DFT results

| crystal | space group | case | theory | remark | result |
|---|---|---|---|---|---|
| TiMoCo4Ag2 | P-4m2 | - | DFT (PBEsol) | - | calculated Eg 0.00 eV |
| I2 S2 Zr1 | No. 2 | - | rev-vdW-DF2 | - | formation energy per atom -1.23 eV/atom |
| Sc-Ni-Ag compound Sc5NiAg4 | No. 123 | - | WC | - | electronic density of states near the Fermi level (within about 0.2 eV) 0.862 states/eV per atom |
| Nb-W-Mo compound Nb4W5Mo | No. 123 | -2.4% uniaxial strain along [100] | TM | - | calculated Eg 0.00 eV |
| W2S3Se | Cm | +2.4% biaxial strain in the (100) plane | rev-vdW-DF2 | doubtful | average electron effective mass 0.46 m_0 |
| LaAgO3 | Ama2 | - | r²SCAN0 | - | calculated Eg 3.65 eV |
| CdSnZn2O4 (cadmium tin zinc oxide) | No. 44 | - | HSE06+D3(BJ) | - | calculated minimum direct band gap 2.111 eV |
| Ru2CoNi2Al3 | R3m | +2% uniaxial strain along [1-100] | HSEsol | doubtful: the cells may be in different spin or electronic states, so their differences needn't come from the stated change | electronic density of states near the Fermi level (within about 0.2 eV) 0.260 states/eV per atom; spin polarisation near the Fermi level -12.22 %; largest on-site spin moment 2.347 μB |
| Ti-Cu-Al compound Ti2CuAl3 | No. 194 | +2.4% shear strain between [11-20] and [0001] | HSE06 hybrid DFT | doubtful | strain energy 2.214 meV per atom; τ_shear 1.948 GPa |
| calcium manganite | No. 63 | - | PBEsol+U | - | magnetization M 0.60 μB/atom |
| Cd3HgTe4 (cadmium mercury telluride) | No. 42 | +1.5% uniaxial strain along [110] | r2SCAN meta-GGA | - | mean atomic volume 35.5 A^3/atom |
| P4 Si3 | No. 215 | on the lattice of Si3As4 | PET-OMat-S (machine-learned potential) | - | bulk modulus 35 GPa |
| Co-Ru-Cu compound CoRu2Cu | No. 123 | - | r²SCAN+rVV10 | doubtful | magnetization M 0.67 μB/atom |
| C16H6F4N2O2 | No. 14 | - | r²SCAN+D3(BJ) | - | average electron effective mass 4.09 m_0 |
| W-Co-Al compound W3Co2Al3 | No. 189 | +2.4% biaxial strain in the (11-20) plane | MACE-MPA-0 (machine-learned potential) | - | strain energy 10.83 meV per atom; average in-plane stress (tensile positive) 5.181 GPa |
| Br5 Cl1 Cs1 In1 Pb1 | No. 1 | at 1.5 GPa | DFT (PBEsol) | doubtful | ρ_calc 5.385 g/cc; shortest center-to-vertex distance in the In coordination polyhedron 2.557 Å; maximum distance from In to its first-shell neighbors 2.709 Å; change in cell volume -24.29 % |
| Ca1 O4 P2 | No. 139 | - | DFT (PBEsol) | doubtful | mean clamped-ion dielectric constant 8.822; zero-frequency electronic refractive index (directional average) 2.970 |
| Hg4 Se2 Te3 Zn1 | No. 160 | - | SevenNet-0 (machine-learned potential) | without LO-TO splitting | highest phonon wavenumber at q = 0 (without LO–TO splitting) 162 cm-1 |
| Mg2CdCo4O7 (magnesium cadmium cobalt oxide) | No. 160 | - | MACE-MPA-0 (machine-learned potential) | - | lowest q = 0 optical phonon frequency ν_opt (minus sign if imaginary) 39.51 cm-1 |
| Mg3CdO4 (magnesium cadmium oxide) | No. 65 | - | r2SCAN meta-GGA | - | Hill shear modulus 98.11 GPa; Young's modulus (Voigt–Reuss–Hill average) 244.2 GPa; Poisson's ratio (Voigt–Reuss–Hill average) 0.244; longitudinal wave velocity of the polycrystalline aggregate 7.617 km s⁻¹; polycrystalline shear wave velocity 4.429 km s⁻¹; Debye temperature (elastic) 671.4 K |
| L12 NbRu3 | Pm-3m | +1.2% uniaxial strain along [110] | PET-OMat-S (machine-learned potential) | - | mean atomic volume 14.9 A^3/atom |
| Hg3 Mg2 S4 Se1 | No. 44 | - | MS-PBEl | - | calculated Eg 0.86 eV |
| C1 Ge5 Si8 | No. 160 | - | vdW-DF | - | mean atomic volume 21.3 A^3/atom |
| Ag4Cd2Si2SeSTe6 | P1 | - | r2SCAN meta-GGA | - | formation energy per atom -0.28 eV/atom |
| As1 Ba2 Sb1 Zn1 | No. 36 | - | HSE06 hybrid DFT | - | formation energy per atom -1.06 eV/atom |
| Nb-Cu compound Nb4Cu3 | No. 139 | - | DFT (PBEsol) | - | mean atomic volume 15.0 A^3/atom |
| Se1 Te7 Zn8 | No. 25 | - | HSE06 hybrid DFT | - | calculated Eg 1.95 eV |
| C9H8BrNO | No. 2 | - | HSE06+D3(BJ) | - | calculated minimum direct band gap 4.004 eV; hole eff. mass (directional harmonic avg.) 3.104 m_0 |
| As2 Ge2 Hf1 Zr1 | No. 99 | - | HSE06 hybrid DFT | doubtful: it includes the strain energy of another functional's geometry | formation energy per atom -0.80 eV/atom |
| C26H10N4 | No. 2 | at 6 GPa | r²SCAN+D3(BJ) | - | lowest q = 0 optical phonon frequency ν_opt (minus sign if imaginary) 59.84 cm-1 |
| CuS2C2O6H6 | No. 2 | - | rev-vdW-DF2 | - | calculated Eg 0.53 eV |
| Fe5Pt4Ni | Pmmm | - | DFT (PBEsol) | - | magnetization M 1.61 μB/atom |